Simulation summary

ThNi2Si (space group Pmma) by DFT-r2SCAN => magnetic moment per atom 0.00 Bohr magnetons per atom
Na(O2)2 (space group C2/m) by DFT-HSE06 => magnetic moment per atom 0.00 Bohr magnetons per atom